{"formula": "free-standing (101) slab of polar orthorhombic (Pca21) Hf₀.₅Zr₀.₅O₂ with 8 cation layers", "case": "c is the polar axis, cation planes alternate between Hf and Zr, in-plane strain +1.5% (biaxial), nothing adsorbed", "xc": "LDA on r2SCAN+rVV10 geometries", "remark": "not checked against measurements; it may have no barrier to the lower form; only metastable", "ΔE_vac (P+ surface minus P− surface) [eV]": -1.50}
{"formula": "free-standing (111) slab of polar orthorhombic (Pca21) ZrO₂ with 8 cation layers", "case": "polar axis along c, 4 H₂O adsorbed on each surface and 1 H⁺ transferred from the positive to the negative surface per 46 Å² cell", "xc": "PBEsol on r2SCAN+rVV10 geometries", "remark": "not checked against measurements; some molecules are loosely bound and turn easily; sensitive to the arrangement of H", "ΔE_vac (P+ surface minus P− surface) [eV]": 0.92}